Relaxed structures from a DFT study of the etch step F2(g) → 2 F (each on 1 Si) (F2 breaking its F-F bond) on bare β-Si3N4(0001)

They can include metastable forms, forms that only their symmetry keeps from distorting, and reference structures, such as a clean host or a free molecule. Many lattices were held, and may come from another functional. Learned potentials proposed many of the starting structures, and made any amorphous part.

A slab (2 F, 18 H, 60 N and 45 Si atoms), relaxed in r2SCAN+rVV10 with the first 60 atoms held:
125
Lattice="13.1581 0 0 -6.5791 11.3953 0 0 0 22.5" pbc="T T F"
H 10.907 0.976 6
H 6.859 1.361 6
H 1.971 1.461 6
H 4.328 4.775 6
H 0.28 5.159 6
H 8.55 5.26 6
H -2.251 8.573 6
H 6.859 8.958 6
H 1.971 9.058 6
H 4.546 1.866 6.36
H -0.657 2.727 6.36
H 9.269 3.005 6.359
H -2.033 5.664 6.36
H 5.922 6.525 6.36
H 2.689 6.803 6.359
H 4.546 9.463 6.36
H -0.657 10.323 6.36
H -3.89 10.602 6.359
N 8.772 0 7.197
Si 10.487 0.212 7.197
Si 7.731 1.379 7.197
Si 1.52 2.207 7.197
N -0.203 2.392 7.197
N 4.609 2.426 7.197
N 8.752 2.779 7.197
N 2.193 3.798 7.197
Si 3.908 4.011 7.197
Si 1.152 5.177 7.197
Si 8.099 6.006 7.197
N -1.97 6.225 7.197
N 6.376 6.191 7.197
N 2.173 6.577 7.197
N -4.386 7.597 7.197
Si -2.672 7.809 7.197
Si 7.731 8.975 7.197
Si 1.52 9.804 7.197
N -0.203 9.989 7.197
N 4.609 10.023 7.197
N -4.406 10.375 7.197
N 4.386 0 8.649
N 10.985 1.02 8.649
N 1.97 1.372 8.649
N 6.783 1.406 8.649
Si 5.059 1.591 8.649
Si -1.152 2.42 8.649
Si 9.251 3.586 8.649
N -2.193 3.799 8.649
N 4.406 4.818 8.649
N 0.203 5.205 8.649
N 8.549 5.171 8.649
Si -1.52 5.389 8.649
Si 5.427 6.218 8.649
Si 2.672 7.384 8.649
N 4.386 7.597 8.649
N -2.173 8.617 8.649
N 1.97 8.969 8.649
N 6.782 9.003 8.649
Si 5.059 9.188 8.649
Si -1.152 10.017 8.649
Si -3.908 11.183 8.649
N 8.788 0.01 10.112
Si 10.531 0.193 10.121
Si 7.756 1.405 10.068
Si 1.482 2.187 10.119
N -0.233 2.372 10.095
N 4.658 2.412 10.111
N 8.743 2.822 10.106
N 2.197 3.787 10.117
Si 3.922 3.975 10.07
Si 1.173 5.19 10.066
Si 8.061 6.009 10.069
N -1.926 6.217 10.108
N 6.343 6.161 10.111
N 2.157 6.612 10.103
N -4.388 7.599 10.12
Si -2.656 7.781 10.069
Si 7.746 9.012 10.074
Si 1.499 9.816 10.066
N -0.226 9.955 10.105
N 4.649 10.009 10.101
N -4.411 10.415 10.107
N 6.831 1.327 11.543
N 4.331 4.819 11.541
N 0.237 5.131 11.541
N 8.585 5.234 11.54
N -2.248 8.616 11.542
N 6.795 8.92 11.538
N 2.029 9.039 11.533
N 10.957 1.019 11.598
N 1.993 1.412 11.593
Si 5.098 1.576 11.629
Si -1.153 2.432 11.62
Si 9.244 3.611 11.624
N -2.201 3.813 11.581
Si -1.494 5.385 11.629
Si 5.396 6.2 11.628
Si 2.653 7.407 11.625
N 4.372 7.588 11.589
Si 5.048 9.182 11.622
Si -1.16 9.994 11.63
Si -3.896 11.206 11.634
N -2.175 11.39 11.591
Si 7.983 1.438 12.796
Si 3.868 3.771 12.801
Si 1.4 5.222 12.781
Si 7.897 6.132 12.802
Si -2.729 7.574 12.793
Si 7.929 9.023 12.795
Si 1.364 9.987 12.777
N -0.177 2.48 12.949
N 4.694 2.414 13.017
N 8.727 2.844 13.013
N -1.943 6.198 13.026
N 6.314 6.168 13.033
N 2.139 6.631 13.012
N -0.224 9.937 13.013
N 4.652 10.017 12.987
N -4.321 10.318 12.991
Si 10.578 0.127 13.08
Si 1.436 2.208 13.065
N 2.225 3.812 13.246
N 2.203 11.392 13.235
N 8.755 7.562 13.262
F 10.971 0.976 14.344
F 1.941 1.403 14.319

A slab (2 F, 18 H, 60 N and 45 Si atoms), relaxed in r2SCAN+rVV10 with the first 60 atoms held:
125
Lattice="13.1581 0 0 -6.5791 11.3953 0 0 0 22.5" pbc="T T F"
H 10.907 0.976 6
H 6.859 1.361 6
H 1.971 1.461 6
H 4.328 4.775 6
H 0.28 5.159 6
H 8.55 5.26 6
H -2.251 8.573 6
H 6.859 8.958 6
H 1.971 9.058 6
H 4.546 1.866 6.36
H -0.657 2.727 6.36
H 9.269 3.005 6.359
H -2.033 5.664 6.36
H 5.922 6.525 6.36
H 2.689 6.803 6.359
H 4.546 9.463 6.36
H -0.657 10.323 6.36
H -3.89 10.602 6.359
N 8.772 0 7.197
Si 10.487 0.212 7.197
Si 7.731 1.379 7.197
Si 1.52 2.207 7.197
N -0.203 2.392 7.197
N 4.609 2.426 7.197
N 8.752 2.779 7.197
N 2.193 3.798 7.197
Si 3.908 4.011 7.197
Si 1.152 5.177 7.197
Si 8.099 6.006 7.197
N -1.97 6.225 7.197
N 6.376 6.191 7.197
N 2.173 6.577 7.197
N -4.386 7.597 7.197
Si -2.672 7.809 7.197
Si 7.731 8.975 7.197
Si 1.52 9.804 7.197
N -0.203 9.989 7.197
N 4.609 10.023 7.197
N -4.406 10.375 7.197
N 4.386 0 8.649
N 10.985 1.02 8.649
N 1.97 1.372 8.649
N 6.783 1.406 8.649
Si 5.059 1.591 8.649
Si -1.152 2.42 8.649
Si 9.251 3.586 8.649
N -2.193 3.799 8.649
N 4.406 4.818 8.649
N 0.203 5.205 8.649
N 8.549 5.171 8.649
Si -1.52 5.389 8.649
Si 5.427 6.218 8.649
Si 2.672 7.384 8.649
N 4.386 7.597 8.649
N -2.173 8.617 8.649
N 1.97 8.969 8.649
N 6.782 9.003 8.649
Si 5.059 9.188 8.649
Si -1.152 10.017 8.649
Si -3.908 11.183 8.649
N 8.785 0.014 10.117
Si 10.518 0.194 10.109
Si 7.749 1.407 10.073
Si 1.493 2.191 10.113
N -0.227 2.371 10.091
N 4.653 2.416 10.11
N 8.75 2.819 10.113
N 2.199 3.787 10.119
Si 3.922 3.98 10.071
Si 1.171 5.186 10.07
Si 8.063 6.005 10.073
N -1.926 6.214 10.112
N 6.342 6.165 10.114
N 2.152 6.617 10.11
N 8.768 7.596 10.12
Si -2.657 7.781 10.071
Si 7.751 9.008 10.069
Si 1.499 9.82 10.066
N -0.226 9.953 10.108
N 4.646 10.013 10.096
N -4.416 10.415 10.107
N 6.817 1.326 11.542
N 4.32 4.839 11.536
N 0.238 5.11 11.547
N 8.59 5.226 11.543
N -2.255 8.617 11.538
N 6.797 8.929 11.537
N 2.046 9.057 11.535
N 10.979 1.001 11.594
N 1.976 1.405 11.596
Si 5.084 1.577 11.632
Si -1.164 2.43 11.576
Si 9.245 3.604 11.638
N -2.187 3.806 11.605
Si -1.488 5.392 11.637
Si 5.4 6.201 11.634
Si 2.643 7.418 11.629
N 4.37 7.6 11.604
Si 5.065 9.166 11.575
Si -1.173 9.996 11.631
Si -3.899 11.194 11.637
N -2.186 11.393 11.581
Si 7.96 1.438 12.794
Si 3.869 3.791 12.795
Si 1.404 5.268 12.774
Si 7.902 6.131 12.799
Si -2.714 7.572 12.793
Si 7.945 9.02 12.791
Si 1.326 9.974 12.77
N -0.16 2.378 12.934
N 4.647 2.412 13.016
N 8.756 2.809 13.024
N -1.929 6.198 13.039
N 6.32 6.177 13.037
N 2.141 6.665 13.033
N -0.251 9.937 13.027
N 4.695 10.059 12.964
N -4.33 10.326 13.004
Si 10.525 0.174 13.068
Si 1.507 2.22 13.062
N 2.209 3.839 13.241
N 2.187 11.376 13.231
N 8.765 7.559 13.257
F 10.966 0.971 14.346
F 1.951 1.427 14.341
